Computed values

formula & space group & system & theory & remark & result \\
\hline
the gas-phase dissociative electron attachment e⁻ + SiCl3(OtBu) → SiCl2(OtBu)⁻ + Cl & - & - & r2SCAN-D4//ωB97X-D3(BJ) & not checked against measurements & thermochemical threshold energy at 0 K 2.47 eV \\
amorphous Al$_{2}$O$_{3}$ with 7.2 OH per 100 Å² of surface & - & inhibitor layer of butylamine (bound by BuNH2 + OH* → C4H10N* + H2O), A = 1.11 nm² per cell & ωB97M-V//r2SCAN+rVV10 & r2SCAN+rVV10 missed its lab check on layers' densities and losses; one patch of a glass that a learned potential made; some protons have moved; the full layer is unfavourable at 200 °C and 100 Pa; the slab has a lower form & reaction energy per added molecule (from 2.7 to 3.6 per nm²) 0.21 eV; reaction energy per added molecule (from 3.6 to 4.5 per nm²) 0.46 eV \\
the reaction TiBr4* + H* → TiBr3* + HBr* on Si-terminated TiSi(210) (axes b < c < a) & - & - & RPBE//rev-vdW-DF2 & this method puts whole depositions too far uphill & reaction energy (each species adsorbed separately) 0.63 eV \\
monolayer MoS$_{2}$ with 11.5 H per nm² adsorbed & - & surface area of 1.40 nm² per cell & r2SCAN+rVV10 & a rebuilt layer, which a real surface needn't reach & number of broken back bonds in the cell 9 \\
[Pd(OH)$_{6}$]2− in water & - & geometry: octahedral, multiplicity: 1 & ωB97M-V/SMD//B3LYP-D4 with no outer waters & - & HOMO energy -9.741 eV; LUMO energy (may be a diffuse state) 0.262 eV; continuum solvation energy -934.8 kJ/mol; dipole moment (about the center of mass) 0.01 D \\
surface reaction Rh(CH$_{2}$CHCH$_{2}$)_ads → Rh(CH$_{2}$CHCH)_ads + H_ads on single-crystal Rh(211) & - & - & RPBE//rev-vdW-DF2 & - & activation barrier from the adsorbed reactant 0.44 eV \\
Cl⁻ + BCl(OSiH$_{3}$)⁺ ion-pair channel of gas-phase BCl$_{2}$(OSiH$_{3}$) under electron impact & - & - & ωB97M-V//ωB97X-D3(BJ) & not checked against measurements & thermochemical threshold energy at 0 K 7.89 eV \\
cubic indium phosphide & F$\bar{4}$3m & S on the P site, charge +1, atom: P with 4 In at 2.54 to 2.58 Å, 4.2 Å from the defect & r2SCAN & - & Bader charge of P (ground state) -0.82 e; change in the Bader charge of P (from the perfect crystal) 0.00 e \\
rutile cell of 8 TiO$_{2}$ formula units in which 1 Ga and 1 V occupy Ti sites & - & most stable configuration found, fully relaxed cell, P1 symmetry, parent rutile axes a ≤ b, monodomain response at 0 K and fixed strain & LDA & the same calculation in r2SCAN+rVV10 missed its lab check; the cell is polar, so this may be a frozen ferroelectric's response; undoped rutile TiO2 comes out much too soft & lowest principal static permittivity 52.5; middle principal static permittivity 66.2; highest principal static permittivity 79.5 \\
amorphous mixed oxide of indium, gallium and zinc in the atomic proportions 10:1:1 & - & O atom (bonded to 4 In; 3.03 Å from the defect) at an O vacancy holding one H (charge -1; as H on metal; the missing O was bonded to 3 In; nearest metals Ga at 1.6 Å, In at 2.1 Å, In at 2.1 Å, In at 2.2 Å and In at 3.9 Å) & r2SCAN & not checked against measurements; a learned potential made the glass; it may ionize in a larger cell; metals trap two of the electrons, and in HSE06 such forms are almost never as stable as charge +1; without the cell's charged background, about 0.2 eV higher per unit of positive charge; with the core hole its sign may differ & initial-state O 1s binding-energy shift (relative to its element's mean in the defect-free film) 0.09 eV; initial-state O 1s binding-energy shift (relative to the same atom without the defect) 0.14 eV \\
non-crystalline InGaZnO$_{4}$ & - & O atom (neighbours Ga at 1.86 Å (which has 4 O), Zn at 1.91 Å (4 O), Ga at 1.93 Å (5 O); 2.43 Å from the defect) at interstitial H (charge 0; as H on metal; nearest metals Zn at 1.8 Å, Zn at 2.4 Å, Ga at 2.4 Å, In at 2.5 Å and In at 2.9 Å) & HSE06 on r2SCAN geometries & a learned potential made the glass; this form is never the stable one in HSE06 & isotropic ¹⁷O hyperfine coupling -24.2 MHz; principal ¹⁷O hyperfine value (smallest in size) -8.4 MHz; principal ¹⁷O hyperfine value (middle in size) -8.5 MHz; principal ¹⁷O hyperfine value (largest in size) -55.7 MHz \\
Pca2₁ HfO$_{2}$ with Y on 12.5% and Nb on 12.5% of the cation sites & - & zero external stress, one Hf$_{24}$Y$_{4}$Nb$_{4}$O$_{64}$ SQS supercell, one domain, index 1 for the long axis and 3 for the polar axis, pointing along P relative to fluorite & r2SCAN+rVV10 & not checked against measurements & elastic constant C44 90 GPa; elastic constant C55 87 GPa; elastic constant C66 129 GPa \\
Y$_{3}$WB$_{7}$ & Cmcm & at the r2SCAN equilibrium geometry, lattice constants ordered a < c < b & r2SCAN+SOC & - & ballistic conductance per area (across the (001) plane) 0.0900 ×10¹⁵ S/m²; ballistic conductance per area (across the (100) plane) 0.123 ×10¹⁵ S/m²; ballistic conductance per area (across the (010) plane) 0.0933 ×10¹⁵ S/m²; ballistic conductance per area (across the (110) plane) 0.123 ×10¹⁵ S/m²; ballistic conductance per area (across the (101) plane) 0.122 ×10¹⁵ S/m²; ballistic conductance per area (across the (011) plane) 0.0930 ×10¹⁵ S/m² \\
rhodium aluminide & Pm$\bar{3}$m & freestanding 2.32-nm-thick (110)-oriented thin film, 11 ML thick & PBEsol on rescaled r2SCAN geometries & this method missed its lab check on elements' work functions & work function 4.98 eV \\
S substituting for Al at the coincidence interface of Al-terminated θ-CuAl2(001) with Ti(0001) & - & 1 solute per 1.08 nm², 3:15 surface unit cell match, twist angle 15°, Ti strain 0.1% and -3.6% & r2SCAN & this method missed its lab check; an idealized interface, with no sites tried inside the Ti; the partner has distorted; a lower, rearranged form isn't counted; the host has moments that may be an artifact; the interface was relaxed in a higher electronic state; the conductor would break within itself first & Rice-Wang change in the work of separation per solute atom (negative if embrittling) (solute on the CuAl2 fracture surface) -0.26 eV; change in the work of separation per area (solute on the CuAl2 fracture surface) -0.04 J/m² \\
dissociation of an isolated MoBr(CO)4 molecule into Mo(CO)4 and Br⁻ upon capture of a free electron & - & - & B2GP-PLYP-D3(BJ)//ωB97X-D3(BJ) & not checked against measurements & thermochemical threshold energy at 0 K -0.75 eV \\